{"compound": "MgS2C2O6F6", "space_group": "#148", "system": "atomically thin sheet, 1L", "method": "HSE06+D3", "⟨dNN⟩ [Å]": 1.423, "thickness between the outermost atoms [Å]": 7.722, "length of lattice vector a [Å]": 5.014}
{"compound": "Cu2AuY3Mg3 (10-10)", "space_group": "#189", "system": "19.2 Å slab", "method": "DFT-r2SCAN", "⟨dNN⟩ [Å]": 2.821, "film thickness (nucleus to nucleus) [Å]": 17.89, "shortest interatomic distance [Å]": 2.678}